PtF6 adsorbed on silicon-terminated PtSi(011) (lattice axes b < a < c) with a precoverage of 2.5 H per nm², 1.58 nm² of surface per periodic cell | RPBE//rev-vdW-DF2 (remark: the same calculation in rev-vdW-DF2 missed its lab check on clean surfaces; it may split as it lands) | adsorption energy (negative values indicate binding): -5.62 eV
Al(CH3CH(CH2)CH3)2F adsorbed on Al-terminated D023-ZrAl3(110) | r2SCAN+rVV10//rev-vdW-DF2 (remark: the same calculation in rev-vdW-DF2 missed its lab check; some starts fell apart, so it may be short-lived) | adsorption energy (negative values indicate binding): -1.98 eV | E_f (vs. Al(s), CH4(g), HF(g), H2(g)): 2.44 eV
CF2O adsorbed on Rh(100) | r2SCAN+rVV10//rev-vdW-DF2 (remark: the same calculation in rev-vdW-DF2 missed its lab check; some starts fell apart, so it may be short-lived) | adsorption energy (negative values indicate binding): -1.10 eV | formation energy relative to H2O(g), CH4(g), HF(g) and H2(g): 1.90 eV
MoO2Cl2 adsorbed on the clean ZrN(100) surface, molecular adsorption, coverage 0.73 nm⁻² | r2SCAN+rVV10 (remark: this method missed its lab check) | E_ads (negative for stable adsorption): -6.65 eV
SiH2Cl2 on iPr-amd-precovered Co/Si-terminated CoSi(100) (1.3 iPr-amd/nm²), 1.56 nm² cell, iPr-amd: N,N'-diisopropylacetamidinate | RPBE//rev-vdW-DF2 (remark: the same calculation in rev-vdW-DF2 missed its lab check on clean surfaces; it may split as it lands) | adsorption energy (negative values indicate binding): -0.20 eV
Zr(NMe2)4 adsorbed on GaN(0001), with NH2 on three in four of the top Ga atoms and NH3 on the rest, coverage 0.95 per nm², intact | rev-vdW-DF2//r2SCAN+rVV10 (remark: not checked against measurements; the slab has an unscreened polarization field) | E_ads (negative for stable adsorption): -0.64 eV
Mo(PhMe)2 adsorbed on Mo(110) precovered with 1.1 PhMe per nm², 1.75 nm² of surface per periodic cell | rev-vdW-DF2 (remark: this method missed its lab check on clean surfaces) | adsorption energy (negative values indicate binding): -1.70 eV | adsorption energy relative to that on the clean surface (positive = destabilized): 0.35 eV
BCl3 on a fluorinated bixbyite In2O3(111) slab with 10.1 surface F per nm², molecular adsorption, coverage 0.56 nm⁻² | r2SCAN+rVV10 (remark: not checked against measurements; one of several forms of this termination; a bond of the surface opens) | E_ads (negative for stable adsorption): -1.69 eV
Hf(NEtMe)4 adsorbed on bare wurtzite ZnO(10-10), molecular adsorption, coverage 0.54 nm⁻² | r2SCAN+rVV10 (remark: not checked against measurements) | E_ads (negative for stable adsorption): -3.88 eV
Ti(CH3CH(CH3)O)4 adsorbed on Si-terminated C54-TiSi2(111) precovered with 2.8 CH3CH(CH3)O per nm², 1.82 nm² of surface per periodic cell | rev-vdW-DF2 (remark: this method missed its lab check on clean surfaces; the surface itself rearranges; the search may have missed a lower arrangement of the layer) | adsorption energy (negative values indicate binding): -0.98 eV
C2H4 adsorbed on Ir(211) precovered with 4.4 CO per nm², 1.82 nm² cell | rev-vdW-DF2 (remark: this method missed its lab check on clean surfaces) | adsorption energy (negative values indicate binding): -1.64 eV
H2 on silicon-terminated tetragonal WSi2(112) with a pre-existing CH coverage of 4.8 per nm², 1.24 nm² of surface per periodic cell | rev-vdW-DF2 (remark: this method missed its lab check on clean surfaces; the surface itself rearranges) | adsorption energy (negative values indicate binding): -0.08 eV | adsorption energy relative to that on the clean surface (positive = destabilized): -0.02 eV
SiH3Cl adsorbed on Si-terminated IrSi(011) (axes b < a < c) precovered with 2.5 CH2CHCH2 per nm², 1.57 nm² of surface per periodic cell | rev-vdW-DF2 (remark: this method missed its lab check on clean surfaces) | adsorption energy (negative values indicate binding): -0.31 eV
Hf(NMe2)4 adsorbed on AlN(10-10), with one OH on each top Al and one H on each top N, molecular adsorption, coverage 1.08 nm⁻² | r2SCAN+rVV10 (remark: not checked against measurements; the surface is metastable, as it has a lower form; at best metastable, as a reacted form is lower in r2SCAN+rVV10) | E_ads (negative for stable adsorption): -1.39 eV
Mo(C6H6)2 adsorbed on bare θ-TaN(0001), ending in Ta, molecular adsorption, coverage 1.12 nm⁻² | rev-vdW-DF2 (remark: the same calculation in r2SCAN+rVV10 missed its lab check; partly dissociated, with a bond stretched by over 18%; the surface is metastable, as it has a lower form) | E_ads (negative for stable adsorption): -5.05 eV
SiH2(NHtBu)2 adsorbed on a free monolayer of WSe2, molecular adsorption, coverage 0.66 nm⁻² | HSE06-D3//r2SCAN+rVV10 (remark: not checked against measurements) | E_ads (negative for stable adsorption): -1.00 eV
Al(hfac)Cl2 adsorbed on Al/Cu-terminated θ-CuAl2(101), hfac: hexafluoroacetylacetonate | RPBE//rev-vdW-DF2 (remark: the same calculation in rev-vdW-DF2 missed its lab check; the surface itself rearranges) | adsorption energy (negative values indicate binding): 0.15 eV | formation energy w.r.t. solid Al and HCl, H2O, CH4, HF and H2 gases: 7.85 eV
octafluorocyclobutane adsorbed on bare TiN(111), ending in Ti, molecular adsorption, coverage 1.08 nm⁻² | rev-vdW-DF2 (remark: the same calculation in r2SCAN+rVV10 missed its lab check; at best metastable, as a reacted form is lower in r2SCAN+rVV10) | E_ads (negative for stable adsorption): -0.24 eV
InMe3 adsorbed on Si(111), with one F on each top Si atom, molecular adsorption, coverage 0.87 nm⁻² | RPBE-D3//r2SCAN+rVV10 (remark: not checked against measurements; an idealized termination) | E_ads (negative for stable adsorption): -0.30 eV
ZrCl4 on H-covered Co(0001) (θ_H = 1 ML, fcc hollows), molecular adsorption, coverage 1.19 nm⁻² | r2SCAN+rVV10 (remark: not checked against measurements) | E_ads (negative for stable adsorption): -0.49 eV
SiH2Cl2 adsorbed on the Si-terminated Mo3Si(110) surface pre-covered by 14.8 F nm⁻², 1.35 nm² of surface per periodic cell | r2SCAN+rVV10//rev-vdW-DF2 (remark: the same calculation in rev-vdW-DF2 missed its lab check on clean surfaces; the surface itself rearranges; the layer rearranges into a lower form than its reference; it may split as it lands; may include a further rebuilding of the surface) | adsorption energy (negative values indicate binding): -0.35 eV
C2H2* on Co/Si-terminated CoSi2(110) | optB88-vdW//rev-vdW-DF2 (remark: the same calculation in rev-vdW-DF2 missed its lab check) | adsorption energy (negative values indicate binding): -2.56 eV | formation energy w.r.t. CH4(g) + H2(g): 1.87 eV
(2,4-dimethylpentadienyl)(ethylcyclopentadienyl)ruthenium adsorbed on bare β-Mo2N(001), molecular adsorption, coverage 0.69 nm⁻² | r2SCAN+rVV10 (remark: this method missed its lab check; partly dissociated, with a bond stretched by over 18%; the surface is metastable, as it has a lower form) | E_ads (negative for stable adsorption): -3.81 eV
Ru(chd)(CO)3 adsorbed on Al-terminated RuAl(100) precovered with 1.2 chd per nm², 1.61 nm² cell, chd: 1,3-cyclohexadiene | RPBE//rev-vdW-DF2 (remark: the same calculation in rev-vdW-DF2 missed its lab check on clean surfaces) | adsorption energy (negative values indicate binding): 0.49 eV | adsorption energy relative to that on the clean surface (positive = destabilized): 0.20 eV